Calculated properties

According to LAK, Co4As4Te3Se [R3] has a calculated bandgap energy of 0.7 eV.

According to r2SCAN meta-GGA, the Ta-V-Rh compound TaV5Rh2 [P-4m2, No. 115] ((001) in-plane biaxial strain of +2%) has a V/N of 14 A^3/atom.

At the LDA+U level, CdCrSi4O10 [P4/ncc, No. 130] (lattice parameters set to MgCrSi4O10 values) shows a largest single-site spin moment (m_max) of 3.637 Bohr magnetons.

According to PET-OMAD-S (machine-learned potential), cadmium tin selenide (CdSn4Se5) [I4/m, No. 87] (remark: without LO-TO splitting) has a highest optical phonon frequency at Γ of 134 cm-1.